First-principles data

| Crystal | Symmetry | Theory | Average bond length from Hf to its 16 closest atoms [Å] | Average bond length from Zr to its 16 closest atoms [Å] |
|---|---|---|---|---|
| Hf3ZrNi4Ge4 | #6 | DFT-r2SCAN | 3.026 | 3.035 |